Calculated properties

compound  space group  case  theory  result
Y$_{3}$GeTe$_{2}$  P$\bar{3}$m1, no. 164  (11$\bar{2}$0) face, 8.5 Å thick film  HSE06 hybrid DFT  mean density of states in a window of roughly ±0.2 eV centred on E$_{F}$ 0.405 states/eV per atom
EuRu2As2  I4/mmm  -  HSE06 hybrid DFT  mean density of states in a window of roughly ±0.2 eV centred on E$_{F}$ 0.262 states/eV per atom; spin polarization P close to the Fermi level 16.55 %; maximum local spin moment 6.947 Bohr magnetons